Simulation summary

ωB97X-D3(BJ) run on gaseous Te(NCO)2⁻, doublet, anion of: bis(isocyanato)tellurium finished: Te–N interatomic distance (central atom to ligand) = 2.222 Å, angle between two Te–N bonds = 180 deg
PBE0-D3(BJ) run on gaseous Te(NMe2)2 finished: Te-L bond length (L bound through N) = 2.005 Å, IAO atomic charge at the Te centre = 0.60 e, q(Te) of the central atom from Bader analysis = 0.92 e